| crystal | symmetry | theory | mean atomic volume [Å3/atom] |
|---|---|---|---|
| trigonal Na$_2$ThAs$_2$ | P$\bar{3}$m1, No. 164 | DFT (r2SCAN) | 26.4 |